| Formula | Symmetry | Method | Remark | Result |
|---|---|---|---|---|
| Nb$_{2}$MnRu | Fm-3m, no. 225 | PET-OMat-S (machine-learned potential) | - | Hill-averaged shear modulus G$_{H}$ 66.00 GPa; polycrystalline Young's modulus (Hill) 178.9 GPa; C$_{11}$ 302.1 GPa; C$_{12}$ 158.6 GPa; C$_{44}$ 62.42 GPa; Voigt-Reuss-Hill Poisson ratio ν$_{VRH}$ 0.355 |
| Ag2Au2Sn | Cm | MACE-MPA-0 (machine-learned potential) | - | Hill-averaged shear modulus G$_{H}$ 14.20 GPa; polycrystalline Young's modulus (Hill) 40.30 GPa; largest normal-mode wavenumber at the simulation cell's Brillouin-zone center 116.5 cm-1; alloy formation enthalpy from the I4/m parent compounds Ag$_{4}$Sn and Au$_{4}$Sn -35.12 meV per atom; Voigt-Reuss-Hill Poisson ratio ν$_{VRH}$ 0.419; longitudinal sound velocity v$_{l}$ (polycrystalline) 2.841 km/s |
| HfCo$_{3}$B | Pm-3m, no. 221 | HSE | - | Hill-averaged shear modulus G$_{H}$ 124.0 GPa; polycrystalline Young's modulus (Hill) 318.4 GPa; C$_{11}$ 475.7 GPa; C$_{12}$ 130.4 GPa; C$_{44}$ 99.13 GPa; Voigt-Reuss-Hill Poisson ratio ν$_{VRH}$ 0.284 |
| RbScSnBr6 | P312 | MACE-MPA-0 (machine-learned potential) | - | Hill-averaged shear modulus G$_{H}$ 3.84 GPa; polycrystalline Young's modulus (Hill) 10.16 GPa; C$_{11}$ 21.07 GPa; C$_{12}$ 12.79 GPa; C$_{13}$ 6.85 GPa; C$_{33}$ 7.60 GPa |
| Al$_{2}$S$_{2}$ClBr | Cm, no. 8 | rVV10 | - | Hill-averaged shear modulus G$_{H}$ 10.51 GPa; polycrystalline Young's modulus (Hill) 26.60 GPa; Voigt-Reuss-Hill Poisson ratio ν$_{VRH}$ 0.266 |
| Ba$_{2}$Cu$_{2}$HfSe$_{5}$ | C2/m, no. 12 | GGA-PBEsol | - | Hill-averaged shear modulus G$_{H}$ 27.19 GPa; polycrystalline Young's modulus (Hill) 69.45 GPa; largest normal-mode wavenumber at the simulation cell's Brillouin-zone center 211.9 cm-1; Voigt-Reuss-Hill Poisson ratio ν$_{VRH}$ 0.277; longitudinal sound velocity v$_{l}$ (polycrystalline) 3.609 km/s; transverse acoustic velocity v$_{T}$ in polycrystalline form 2.004 km/s |
| Hf$_{3}$GeO$_{8}$ | P-43m, no. 215 | r²SCAN | - | Hill-averaged shear modulus G$_{H}$ 103.9 GPa; polycrystalline Young's modulus (Hill) 274.4 GPa; C$_{11}$ 430.0 GPa; C$_{12}$ 167.7 GPa; C$_{44}$ 88.82 GPa |
| CaAgAl6 | P4/mmm | PET-OMat-S (machine-learned potential) | - | Hill-averaged shear modulus G$_{H}$ 23.85 GPa; polycrystalline Young's modulus (Hill) 63.53 GPa; C$_{11}$ 88.34 GPa; C$_{12}$ 35.97 GPa; C$_{13}$ 58.23 GPa; C$_{33}$ 97.45 GPa |
| CaCuSi2 | P63/mmc | MACE-MPA-0 (machine-learned potential) | - | Hill-averaged shear modulus G$_{H}$ 22.28 GPa; polycrystalline Young's modulus (Hill) 60.59 GPa; C$_{11}$ 121.6 GPa; C$_{12}$ 99.69 GPa; C$_{13}$ 37.80 GPa; C$_{33}$ 89.30 GPa |
| CaPbCl4 | P4/mmm | SevenNet-0 (machine-learned potential) | - | Hill-averaged shear modulus G$_{H}$ 9.90 GPa; polycrystalline Young's modulus (Hill) 27.19 GPa; C$_{11}$ 48.50 GPa; C$_{12}$ 38.95 GPa; C$_{13}$ 18.61 GPa; C$_{33}$ 72.08 GPa |
| LaIrPt | P-6m2 | PET-OMat-S (machine-learned potential) | - | Hill-averaged shear modulus G$_{H}$ 35.82 GPa; polycrystalline Young's modulus (Hill) 98.38 GPa; C$_{11}$ 241.8 GPa; C$_{12}$ 168.4 GPa; C$_{13}$ 64.87 GPa; C$_{33}$ 158.8 GPa |
| Sn$_{3}$As$_{2}$Se$_{3}$S$_{3}$ | P1, no. 1 | PET-OMat-S (machine-learned potential) | - | Hill-averaged shear modulus G$_{H}$ 12.27 GPa; polycrystalline Young's modulus (Hill) 32.53 GPa; largest normal-mode wavenumber at the simulation cell's Brillouin-zone center 334.9 cm-1; alloy formation enthalpy from the P-3 parent compounds Sn$_{3}$As$_{2}$S$_{6}$ and Sn$_{3}$As$_{2}$Se$_{6}$ 1.681 meV per atom; Voigt-Reuss-Hill Poisson ratio ν$_{VRH}$ 0.325; longitudinal sound velocity v$_{l}$ (polycrystalline) 3.208 km/s |
| Ti4S7Te | R3m | r²SCAN | - | Hill-averaged shear modulus G$_{H}$ 29.22 GPa; polycrystalline Young's modulus (Hill) 73.17 GPa; C$_{11}$ 84.22 GPa; C$_{12}$ 29.34 GPa; C$_{13}$ 28.57 GPa |
| Ta2WReP4 | P-6m2 | SevenNet-l3i5 (machine-learned potential) | - | Hill-averaged shear modulus G$_{H}$ 91.34 GPa; polycrystalline Young's modulus (Hill) 242.7 GPa; C$_{11}$ 289.6 GPa; C$_{12}$ 154.0 GPa; C$_{13}$ 223.0 GPa; C$_{33}$ 475.5 GPa |
| TaSi4C5 | P3m1 | GFN1-xTB (tight binding) | doubtful: the cell is unstable against strain in DFT | Hill-averaged shear modulus G$_{H}$ 97.39 GPa; polycrystalline Young's modulus (Hill) 248.4 GPa; C$_{11}$ 341.6 GPa; C$_{12}$ 120.0 GPa; C$_{13}$ 88.49 GPa; C$_{33}$ 381.5 GPa |
| NbMoRu | P4/nmm, no. 129 | SevenNet-l3i5 (machine-learned potential) | - | Hill-averaged shear modulus G$_{H}$ 41.39 GPa; polycrystalline Young's modulus (Hill) 116.8 GPa; C$_{11}$ 251.8 GPa; C$_{12}$ 211.4 GPa; C$_{13}$ 194.9 GPa; C$_{33}$ 277.2 GPa |